Task: estimate the r2SCAN+U result for Fe5O16Rb17 (Cm) (remark: the magnetic order is undecided).
Answer: magnetic moment 0.13 μB per atom

Q: What does DFT-r2SCAN give for MgO3Zr (R3c)?
A: The magnetic moment is 0.00 μB per atom.